HISS run on an O vacancy near the interface of amorphous Al2O3 on amorphous In3GaZn2O8, 1.3 Å into the amorphous Al2O3 from interface 1 (remark: one site in one model; one charge is only metastable; the defect moves or rebonds away from this site; a lower state of another sort isn't counted; a lower structure may be missing; the same calculation in HSE06 missed its lab check) finished: Et − Ev (+2/+1), a-In3GaZn2O8 = 4.89 eV, Et − Ev (+2/0), a-In3GaZn2O8 = 4.13 eV